AM05 gives SrPdAs (space group P-6m2) (remark: doubtful: the average over energy may be far from the value at the Fermi level itself, and can even change the other way) a density of states within about 0.2 eV of the Fermi energy of 0.527 states/eV per atom.

HSE gives Au4CuSn4 (space group I-42m) a density of states within about 0.2 eV of the Fermi energy of 0.397 states/eV per atom.

r²SCAN+D3(BJ) gives Ti2VS2Se4 (space group P3m1) a density of states within about 0.2 eV of the Fermi energy of 0.129 states/eV per atom, a spin polarization ratio near the Fermi energy of 49.36 % and a largest local spin magnetic moment μ_spin of 1.198 μB.

MS-PBEl predicts that Ru (space group Fm-3m) has a density of states within about 0.2 eV of the Fermi energy of 1.018 states/eV per atom and a mean Fermi velocity ⟨vF⟩ of 6.972 10⁵ m/s.

HSE gives Fe7Co (space group Pmmm) a density of states within about 0.2 eV of the Fermi energy of 0.382 states/eV per atom, a spin polarization ratio near the Fermi energy of -52.78 % and a largest local spin magnetic moment μ_spin of 3.052 μB.

HSE predicts that Y2Ru3Au (space group R-3m) has a density of states within about 0.2 eV of the Fermi energy of 0.494 states/eV per atom.

r²SCAN+SOC predicts that AuIn2 (space group Fm-3m) (remark: doubtful: the k-mesh, or the interpolation on it, may be too coarse) has a density of states within about 0.2 eV of the Fermi energy of 0.327 states/eV per atom and a mean Fermi velocity ⟨vF⟩ of 11.53 10⁵ m/s.

HISS predicts that Ta3ZnN (space group Cmcm) has a density of states within about 0.2 eV of the Fermi energy of 0.248 states/eV per atom.

WC predicts that TaNi7 (space group Fm-3m) has a density of states within about 0.2 eV of the Fermi energy of 1.295 states/eV per atom.

LDA predicts that Ba2AuCuAs2 (space group P-6m2) has a density of states within about 0.2 eV of the Fermi energy of 0.114 states/eV per atom.

r²SCAN+rVV10 gives VNi2Al (space group P4/mmm) (+1% biaxial strain parallel to (001)) a density of states within about 0.2 eV of the Fermi energy of 0.886 states/eV per atom, a mean Fermi velocity ⟨vF⟩ of 3.331 10⁵ m/s, a strain energy Es of 1.083 meV per atom and a half-trace of the in-plane stress tensor (compression negative) of 1.668 GPa.

GGA-PBEsol predicts that Mg3Pd4Al2 (space group P-3m1) (on the lattice of Mg3Pd4Hg2) (remark: doubtful) has a density of states within about 0.2 eV of the Fermi energy of 0.380 states/eV per atom.

GGA-PBEsol gives Zr2BiN (space group P63/mmc) (on the lattice of Zr2InN) a density of states within about 0.2 eV of the Fermi energy of 0.516 states/eV per atom.

r²SCAN predicts that LaYNi2Ge4 (space group Amm2) (+0.75% biaxial strain parallel to (001)) has a density of states within about 0.2 eV of the Fermi energy of 0.426 states/eV per atom, a strain energy Es of 0.827 meV per atom and a half-trace of the in-plane stress tensor (compression negative) of 1.044 GPa.

r²SCAN+SOC predicts that Ti3GaC (space group Pm-3m) has a density of states within about 0.2 eV of the Fermi energy of 0.571 states/eV per atom.

GGA-PBEsol gives MnFe3Al2 (space group Cmmm) (under 6 GPa) a density of states within about 0.2 eV of the Fermi energy of 1.025 states/eV per atom, a spin polarization ratio near the Fermi energy of 40.58 % and a largest local spin magnetic moment μ_spin of 1.557 μB.

r²SCAN+D4 gives InGaSe3 (space group P63/mmc) (on the lattice of InGaS3) a density of states within about 0.2 eV of the Fermi energy of 0.038 states/eV per atom.

vdW-DF3-opt2 predicts that RuAl3 (space group P6_3/mmc) (-2% biaxial strain parallel to (11-20)) has a density of states within about 0.2 eV of the Fermi energy of 0.275 states/eV per atom.

HSE gives Au2GaSn2 (space group Cmc2_1) (uniaxially strained by -1.2% along [010]) a density of states within about 0.2 eV of the Fermi energy of 0.219 states/eV per atom, a strain energy Es of 0.685 meV per atom and a uniaxial stress (+ tensile, − compressive) of -0.766 GPa.

vdW-DF-C09 gives CoCuSn3 (space group P6_3mc) a density of states within about 0.2 eV of the Fermi energy of 0.439 states/eV per atom.

GGA-PBEsol predicts that Ti2MnIr2PdAl2 (space group P-4m2) has a density of states within about 0.2 eV of the Fermi energy of 0.316 states/eV per atom.

GGA-PBEsol predicts that CrRu3 (space group Pm-3m) (uniaxially strained by +2.4% along [001]) has a density of states within about 0.2 eV of the Fermi energy of 1.075 states/eV per atom, a mean Fermi velocity ⟨vF⟩ of 4.319 10⁵ m/s, a strain energy Es of 6.927 meV per atom and a uniaxial stress (+ tensile, − compressive) of 6.646 GPa.

GGA-PBEsol gives Ti3MoAl2 (space group P-3m1) (uniaxially strained by -1.5% along [0001]) (remark: doubtful: the average over energy may be far from the value at the Fermi level itself, and can even change the other way) a density of states within about 0.2 eV of the Fermi energy of 0.446 states/eV per atom.

MS2 predicts that Ti3Ru2Fe (space group P4/mmm) (under 6 GPa) has a density of states within about 0.2 eV of the Fermi energy of 0.231 states/eV per atom.